Computed values

reactant-side complex (gas-phase protolysis, AlH(CH3)2 + N2H4 → AlH(NH2NH)(CH3) + CH4), singlet by ωB97X-D3(BJ) => S − ΣS(free reactants) at 298 K, 1 bar -161.2 J/(mol K), total Hirshfeld charge of the reactant 1 fragment -0.29 e
4H-SiC in P63mc, Mn on C's site, 4H polytype, quasi-cubic (k) C site, charge +2, 3 unpaired electrons, Mn relaxed off the site, like an interstitial beside a vacancy, no free-carrier scattering, 1e20 defects/cm³, averaged over directions by HSE06 (partly with r2SCAN force constants) + T-matrix and Boltzmann transport (remark: the same calculation in r2SCAN missed its lab check on dopants that give free carriers; the defect's scattering is probably a little low; leaves out scattering by the defect's spin or reorientation; from a small supercell, whose images affect the defect strongly) => lattice thermal conductivity at 300 K with defect scattering from force-constant changes only 178 W m⁻¹ K⁻¹
3C-Ag, Au at a substitutional site by DFT (PBEsol) (remark: this method missed its lab check) => defect relaxation volume 0.2 Å3, biaxial strain coefficient of the formation energy, (111) plane, tensile strain positive -2 meV/%, formation energy change per unit tensile strain under [100] uniaxial stress 0 meV/%
amorphous oxide with a metal composition of In:Ga:Zn = 2:2:1, In atom (bonded to 6 O; 3.41 Å from the defect) at interstitial H (charge +1; as a hydroxyl; nearest metals Ga at 2.3 Å, Ga at 2.5 Å, Ga at 2.5 Å, In at 2.6 Å and Zn at 3.0 Å) by HSE06 on r2SCAN geometries (remark: such values missed their lab check, which had only other elements; a learned potential made the glass) => ¹¹⁵In NQCC (C_Q) 162 MHz
α-cristobalite SiO2(101) with a single-silanol density of 4.9 nm⁻², band of the antisymmetric Hf-O stretch of O bonded to two Hf (mixed with the motion of the slab's own bonds; one mode per cell) at the reacting site after the step Hf-O-H* + HfCl4 → Hf-O-HfCl3* + HCl (earlier: HfCl4 binds at O-H and loses Cl as HCl, then H2O replaces the grafted group's Cl with OH, releasing HCl (three times)), 1.6 nm² cell by DFT (PBEsol) (remark: not checked against measurements; the product may have lower forms; less sure, as it couples to atoms that were held; rough, from few k-points) => in-plane infrared intensity Ix + Iy per cell 330 km/mol
amorphous oxide with a metal composition of In:Ga:Zn = 1:1:2, O atom (bonded to 1 Ga and 2 Zn; 2.95 Å from the defect) at an O vacancy holding one H (charge -1; as H on metal; the missing O was bonded to 2 Ga and 1 Zn; nearest metals In at 1.8 Å, Zn at 2.1 Å, Ga at 2.7 Å, In at 3.0 Å and Ga at 3.1 Å) by r2SCAN meta-GGA (remark: such values missed their lab check; a learned potential made the glass; it may ionize in a larger cell; metals trap two of the electrons, and in HSE06 such forms are almost never as stable as charge +1) => C_Q(¹⁷O) 5.89 MHz, EFG tensor asymmetry 0.64
tetragonal (P42/nmc) HfO2 with Gd on 3.12% of the cation sites, Sc on 3.12% of the cation sites and compensating vacancies on 1.56% of the O sites, stress-free, one quasi-random Hf30GdScO63 cell by DFT-LDA (remark: the same calculation in r2SCAN+rVV10 missed its lab check; the tetragonal cell is distorted, and is tetragonal only on average) => energy referenced to the polar Pca21 structure 28.0 meV per formula unit
diamond cubic Si in Fd-3m, Re on Si's site, net spin 1 μB at charge 0 and 0 μB at charge -1 by HSE06 + one-dimensional multiphonon theory (remark: from an extrapolated curve; other routes probably dominate; depends on where the coupling is taken; such values missed their lab check badly, and real capture can be far faster) => hole capture cross-section σp at 300 K via direct multiphonon emission, defect charge q = -1 before capture 6.8e-24 cm², hole capture cross-section σp at 150 K via direct multiphonon emission, defect charge q = -1 before capture 2.2e-24 cm², hole capture cross-section σp at 450 K via direct multiphonon emission, defect charge q = -1 before capture 2.5e-23 cm², hole trapping coefficient at 300 K via direct multiphonon emission, trap charge state -1 prior to capture 1.1e-16 cm³/s, Ea(σp) near 300 K, q = -1 before capture 0.07 eV
CH3NH2 on Ni/Si-terminated NiSi(111) by r2SCAN+rVV10//rev-vdW-DF2 (remark: the same calculation in rev-vdW-DF2 missed its lab check) => adsorption energy E_ads (negative = bound) -1.70 eV, ΔEf (vs. CH4(g), NH3(g), H2(g)) -0.55 eV
Re3Ge7 in Cmcm, r2SCAN structure, axes a < b < c by HSE06 + Boltzmann transport with a constant mean free path (remark: the same calculation in r2SCAN missed its lab check; so anisotropic that a polycrystal's value can lie far from the mean) => apparent carrier concentration from the magnitude of the mean Hall coefficient at 295 K 0.502 ×10²² cm⁻³, μH(295 K) per nm of mean free path 1.47 cm²/(V s)
non-crystalline ZrO2 layer over a non-crystalline Al2O3 underlayer, Zr atom (bonded to 7 O at 2.06 to 2.45 Å; 2.1 Å from the defect's centre; 0.5 Å into the amorphous ZrO2 from the interface) at an O vacancy (charge +2; 0.6 Å into the amorphous ZrO2 from the interface) in a stack by PBEsol ΔSCF on HSE06 geometries (remark: atoms' shifts narrowly missed their lab check; one small model of the interface; includes a wider rearrangement of the stack) => Zr 3d core-level shift relative to the same atom in the defect-free structure 0.74 eV, initial-state part of the defect-induced Zr 3d BE shift (same atom, with vs. without the defect) 0.85 eV, contribution of final-state screening to the zirconium 3d XPS shift compared with the same atom without the defect -0.11 eV
fluorinated silicate glass (SiOF) containing 7 at.% F (Si36F8O68 cell), reaction Si-O + H2O → Si-OH + H-O of one molecule with one Si-O bond, lowest found in a search over such bonds by r2SCAN+rVV10 (remark: barely checked against measurements; the glass is a bond-switching model; probably about 0.2 eV too low, to judge by coupled cluster on molecules) => transition-state energy relative to the gas-phase molecule and pristine glass 0.47 eV
periclase (MgO), Pb at the Mg position, neutral, 1e20 defects/cm³ by PBEsol (partly with r2SCAN force constants) + T-matrix and Boltzmann transport (remark: the same calculation in r2SCAN missed its lab check) => κL at 200 K 44.4 W m⁻¹ K⁻¹, κL at 400 K 27.1 W m⁻¹ K⁻¹, κL at 600 K 18.7 W m⁻¹ K⁻¹
subsurface interstitial N under the Al/Ir-terminated IrAl(110) surface, 2.0 N atoms/nm², most stable site up to 2.15 Å deep by rev-vdW-DF2 => N vibrational frequency (lowest of three modes, frozen lattice) 383 cm^-1, wavenumber ν̃ of the second highest of three localised nitrogen vibrations in a static lattice 452 cm^-1, N vibrational frequency (highest of three modes, frozen lattice) 614 cm^-1
monoclinic (P21/c) ZrO2 with La on 12.5% of the cation sites and compensating vacancies on 3.12% of the O sites, with the dopants filling adjacent cation planes in turn, normal to the polar phase's a axis, stress-free, Zr28La4O62 cell by HSE06 on r2SCAN+rVV10 geometries (remark: not checked against measurements) => calculated band gap Eg (counting any defect levels) 4.91 eV
reaction Ta((CH3)3CN)* → TaN* + CH3C(CH3)CH3* on N-terminated ε-TaN(10-11) by optB88-vdW//rev-vdW-DF2 (remark: the same calculation in rev-vdW-DF2 missed its lab check; a lower path, on which other bonds change too, may exist; the barrier may be too low, as DFT didn't follow the whole path) => Ea from the adsorbed reactant 1.31 eV
reaction Mo(C6H6)* → Mo(cyclo[CCHCHCHCHCH])* + H* on Si-terminated hexagonal MoSi2(10-11) by harmonic transition-state theory on rev-vdW-DF2 (remark: this method missed its lab check on barriers) => log10 k_fwd (s⁻¹) at 200 °C -6.3, log10 k_fwd (s⁻¹) at 300 °C -2.9, log10 k_fwd (s⁻¹) at 400 °C -0.5, log10(k_rev/s⁻¹) at 300 °C, per site at unit coverages -0.3
SiO2 on (001) silicon, Si atom (bonded to 4 Si at 2.35 to 2.37 Å; 2.0 Å into the Si from the interface) in a stack by HSE06 ΔSCF (remark: atoms' shifts narrowly missed their lab check; one small model of the interface; the frozen core made Si's shifts 12% too large in test molecules) => Si 2p chemical shift from the average binding energy in the bulk-like region of the elemental Si -0.01 eV
gas-phase reaction Si(CH2tBu)(NMe2)3 → Si(NMe2)3 + CH2tBu by a collision-limit estimate on ωB97M(2)//PBE0-D3(BJ) (remark: not checked against measurements) => log10 of an upper bound on the high-pressure rate constant in s⁻¹ at 200 °C -19.3, log10 of an upper bound on the high-pressure rate constant in s⁻¹ at 300 °C -12.1, log10 of an upper bound on the high-pressure rate constant in s⁻¹ at 400 °C -7.0
amorphous In-Ga-Zn oxide (In:Ga:Zn = 2:3:1), In atom (neighbours O at 2.10, 2.15, 2.18, 2.18, 2.25 and 2.39 Å; nearest metal Ga at 3.07 Å; 4.1 Å from the defect) at an O vacancy holding one H (charge 0; as H on metal; the missing O was bonded to 1 In and 2 Ga; nearest metals In at 2.0 Å, Zn at 2.2 Å, In at 3.1 Å, Ga at 3.2 Å and Ga at 3.2 Å) by LAK on r2SCAN geometries (remark: not checked against measurements; a learned potential made the glass; the isotropic part lacks core polarization; this form is never the stable one in HSE06) => ¹¹⁵In isotropic hyperfine coupling constant 205 MHz, ¹¹⁵In hyperfine interaction along the principal axis of weakest coupling 199 MHz, intermediate-magnitude principal value of the ¹¹⁵In hyperfine tensor 200 MHz, largest-magnitude principal value of the ¹¹⁵In hyperfine tensor 215 MHz
W in Pm-3n, H hopping between interstitial positions by r2SCAN+rVV10 on rescaled r2SCAN geometries (remark: the same calculation in r2SCAN missed its lab check on activation energies) => classical energy barrier to three-dimensional migration (no ZPE) 0.29 eV, migration energy Em for three-dimensional diffusion including r2SCAN ZPE 0.28 eV
Ru(acac)2(CO) adsorbed on Ru/Si-terminated CsCl-type RuSi(110), acac: acetylacetonate by rev-vdW-DF2 (remark: this method missed its lab check) => formation energy relative to Ru(s), CH4(g), H2O(g) and H2(g) 11.02 eV
Ru(CO)5 adsorbed on the (100) facet of RuAl with Al as the terminating layer by RPBE//rev-vdW-DF2 (remark: the same calculation in rev-vdW-DF2 missed its lab check) => adsorption energy E_ads (negative = bound) -0.41 eV, formation energy relative to Ru(s), CH4(g), H2O(g) and H2(g) 10.01 eV
gas-phase reaction Mo(CF3)Cl5 → MoCl5 + CF3 by CCSD(T)//PBE0-D3(BJ) => BDE at 298 K 43.7 kJ mol⁻¹
outward fluorine transport at the (111)-oriented copper surface, 2.0 F atoms/nm², from its most stable site up to 2.15 Å deep to that on the surface by rev-vdW-DF2 + harmonic transition-state theory (remark: not checked against measurements; almost no barrier, so only a formal rate) => common logarithm of the first-order rate constant (s⁻¹) at 200 °C 12.9, common logarithm of the first-order rate constant (s⁻¹) at 300 °C 12.9, common logarithm of the first-order rate constant (s⁻¹) at 400 °C 12.9
BN in F-43m, interstitial Al by DD-RSH-CAM (remark: a lower state may be missing; the guest may have taken a host atom's site; this method missed its lab check on levels) => zero-phonon line for hole capture in charge state 0 4.06 eV, E_rel (h⁺ capture at q = 0) 1.18 eV, mean phonon energy ħω for hole capture at q = 0 109 meV, S (Huang–Rhys, lower bound) for h⁺ capture at q = 0 10.8, classical hole capture barrier (q = 0) 1.75 eV, peak photon energy emitted if hole capture by the 0 charge state is radiative 2.88 eV
reaction in water with HCl and Sn(OH)3(OSn(OH)3) as reactants and SnCl(OH)3 and Sn(OH)4 as products, undissociated molecules at 1 mol/L in pure water, no explicit solvent by ωB97M-V/C-PCM//B3LYP-D4 (remark: checked against only a few measurements) => Gibbs free energy of reaction at 25 °C -59.3 kJ mol⁻¹
gas-phase reaction MoCl5 + H2O → MoCl4(OH) + HCl by transition-state theory on ωB97M(2)//PBE0-D3(BJ) (remark: not checked against measurements; the barrier from the reactants' complex may be much higher) => decadic logarithm of the rate per molecule (s⁻¹) at T = 200 °C with 100 Pa of the co-reactant 0.6, decadic logarithm of the rate per molecule (s⁻¹) at T = 300 °C with 100 Pa of the co-reactant 1.0, decadic logarithm of the rate per molecule (s⁻¹) at T = 400 °C with 100 Pa of the co-reactant 1.3
gaseous Si(CF3), name: (trifluoromethyl)silicon by ωB97X-D3(BJ) => zero-point energy EZP 0.363 eV, lowest normal-mode frequency (harmonic) 138 cm^-1, largest harmonic wavenumber 1203 cm^-1
hydroxylated monoclinic HfO2(-111) with terminal and bridging OH densities of 2.3 and 2.3 nm⁻² respectively, band of the antisymmetric Hf-O stretch of O bonded to three Hf (mixed with the antisymmetric Hf-O stretch of O bonded to two Hf; skeletal bend at Hf bonded to seven O; one mode per cell) at the reacting site before the step (O)2HfCl2* + H2O → (O)2HfCl(OH)* + HCl (earlier: HfCl4 binds at O-H and loses Cl as HCl, then the grafted group loses Cl as HCl to another O-H), 1.3 nm² cell by DFT (PBEsol) (remark: not checked against measurements; less sure, as it couples to atoms that were held; rough, from few k-points) => in-plane infrared intensity Ix + Iy per cell 570 km/mol
Ni3C in R-3c, r2SCAN structure by LAK + Boltzmann transport with a constant mean free path (remark: the same calculation in r2SCAN missed its lab check) => ordinary low-field Hall coefficient RH for B ∥ a at 295 K (negative for electrons) -1.06 ×10⁻¹⁰ m³/C, low-field ordinary Hall coefficient RH at 295 K for B ∥ c 1.25 ×10⁻¹⁰ m³/C, direction-averaged ordinary low-field Hall coefficient RH at 295 K (negative for electrons) -0.293 ×10⁻¹⁰ m³/C
CH3OH/Ir(211) by rev-vdW-DF2 (remark: this method missed its lab check on binding energies) => ΔG_ads (harmonic approximation, 200 °C, 10 Pa) 0.27 eV, ΔG_ads (harmonic approximation, 300 °C, 10 Pa) 0.51 eV, ΔG_ads (harmonic approximation, 400 °C, 10 Pa) 0.74 eV